Calculated properties

| formula | symmetry | case | theory | result |
|---|---|---|---|---|
| Li$_2$SiO$_3$ | No. 36 | - | PBE0@PBE | computed band gap 7.96 eV |
| GeSiCSn | No. 156 | -3% isotropic strain within the (0001) plane | DFT (PBEsol) | density of states within about 0.2 eV of the Fermi level 0.108 states/eV per atom; energy relative to the unstrained cell 26.70 meV/atom; mean in-plane stress, positive in tension -7.978 GPa |